Computed values

Sc3RuGa3Ge2 (P31m), Ti substituting for Sc, 1 in 9 / r²SCAN / energy of substitution 0.96 eV
rock-salt indium phosphide (Fm-3m), Ge incorporated on the P sublattice, 1 in 16 / AM05 (remark: doubtful: it includes the strain energy of another functional's geometry) / energy of substitution 0.53 eV
W3NbS5Te3 (P3m1), Sb incorporated on the Te sublattice (site 1 of 3), 1 in 12 / rVV10 (remark: doubtful: the cell isn't fully relaxed) / energy of substitution 1.02 eV
cubic Laves phase LaAl2 (Fd-3m), Sn substituting for Al, 1 in 32 / r²SCAN+SOC / energy of substitution -0.15 eV
AlPO4 (aluminum phosphate) (Cmcm), As incorporated on the P sublattice, 1 in 8 / r²SCAN (remark: doubtful) / energy of substitution 4.17 eV
La4GeAs2 (I-42d), Cu substituting for Ge, 1 in 4 / r²SCAN+rVV10 / energy of substitution 2.38 eV
CuAu-type copper indium sulfide, Ga incorporated on the In sublattice, 1 in 8 / HSE / energy of substitution -0.30 eV
GaZn3Ni3 (R-3m), Hg incorporated on the Ga sublattice, 1 in 4 / PET-OMat-S (machine-learned potential) / energy of substitution 1.07 eV
Al5Mo (C2/c), Au incorporated on the Al sublattice (next to 10 Al and 2 Mo), 1 in 30 / r²SCAN / energy of substitution -0.30 eV
Ti3B4 (C2/m), In incorporated on the Ti sublattice (7-fold site), 1 in 15 / DFT-LDA (remark: doubtful: it includes the strain energy of another functional's geometry) / energy of substitution 3.62 eV
Bi2Sc2K2Se (I4/mmm), Sb incorporated on the Se sublattice, 1 in 5 / HSE (remark: doubtful: it includes the strain energy of another functional's geometry) / energy of substitution 2.87 eV
Ir2Y5 (P-1), Ru incorporated on the Ir sublattice, 1 in 8 / MACE-MPA-0 (machine-learned potential) / energy of substitution 1.07 eV